Simulation summary

[DFT-r2SCAN] orthorhombic Ca6SnGe2 (Immm): calculated bandgap = 0.00 eV
[DFT-r2SCAN] tetragonal AuInSn (P42/mmc): imaginary part of the interband dielectric function at 0.5 eV = 63, imaginary part of the interband dielectric function at 0.75 eV = 44, imaginary part of the interband dielectric function at 1 eV = 40, imaginary part of the interband dielectric function at 1.25 eV = 47, imaginary part of the interband dielectric function at 1.5 eV = 38, imaginary part of the interband dielectric function at 2 eV = 26